First-principles data

crystal, space group, case, method, result
CdCu2GeSSe3(010) slab, "Cm, monoclinic", 16.0 Å slab, HSE, mean nearest-neighbor separation 2.337 Å; separation of the film's two opposite outermost atomic planes 16.41 Å; minimum nearest-neighbour distance 2.155 Å
MgC2 (magnesium dicarbide), "P4_2/mnm, tetragonal", "(110) facet, 11.1 Å slab", HSE, mean nearest-neighbor separation 1.550 Å; separation of the film's two opposite outermost atomic planes 9.599 Å; minimum nearest-neighbour distance 1.242 Å
Pt2Pd3Zn2 intermetallic, -, "film, in (100) orientation,, about 13 Å thick, orientation given in the ordered crystal's axes, with nickel in place of the outermost palladium", GGA-PBEsol, mean nearest-neighbor separation 2.575 Å; distance between the outermost atomic planes 11.65 Å; d_NN between a substituted site and the rest of the film 2.469 Å
KLiHgF6 (potassium lithium mercury fluoride), "P312, trigonal", "(11-20) facet, 5.4 Å slab", r²SCAN, mean nearest-neighbor separation 1.974 Å; separation of the film's two opposite outermost atomic planes 4.822 Å; minimum nearest-neighbour distance 1.786 Å
YPtGa4 intermetallic, "Cmcm, orthorhombic", "(110) facet, 4.1 Å slab", r²SCAN, mean nearest-neighbor separation 2.538 Å; separation of the film's two opposite outermost atomic planes 2.688 Å; minimum nearest-neighbour distance 2.462 Å
NiFe, P4/nmm, "(100) surface, 6.1 Å film", GGA-PBEsol, mean nearest-neighbor separation 2.387 Å; separation of the film's two opposite outermost atomic planes 4.756 Å; minimum nearest-neighbour distance 2.372 Å
Y3RhIn2Al3 intermetallic, "P-62m, hexagonal", "(10-10) facet, 18.5 Å slab", r²SCAN, mean nearest-neighbor separation 2.783 Å; separation of the film's two opposite outermost atomic planes 17.07 Å; minimum nearest-neighbour distance 2.670 Å
Fe2Pt2PdNi intermetallic, "Cm, monoclinic", "(010) facet, 7.6 Å slab", GGA-PBEsol, mean nearest-neighbor separation 2.545 Å; separation of the film's two opposite outermost atomic planes 5.761 Å; minimum nearest-neighbour distance 2.496 Å
MoMnFeGa intermetallic, "F-43m, cubic", "(110) facet, 8.2 Å slab", GGA-PBEsol, mean nearest-neighbor separation 2.446 Å; separation of the film's two opposite outermost atomic planes 6.593 Å; minimum nearest-neighbour distance 2.384 Å
Ta3Mo intermetallic, "C2/m, monoclinic", "(100) facet, 4.6 Å slab", r²SCAN, mean nearest-neighbor separation 2.644 Å; separation of the film's two opposite outermost atomic planes 2.118 Å; minimum nearest-neighbour distance 2.621 Å
PbSn4S5, I4, "(100) surface, 13.7 Å film", HSE, mean nearest-neighbor separation 2.619 Å; separation of the film's two opposite outermost atomic planes 12.61 Å; minimum nearest-neighbour distance 2.447 Å
CsMgInAs2 (cesium magnesium indium arsenide), "C2/m, monoclinic", "(010) facet, 6.6 Å slab", r²SCAN, mean nearest-neighbor separation 2.796 Å; separation of the film's two opposite outermost atomic planes 5.042 Å; minimum nearest-neighbour distance 2.517 Å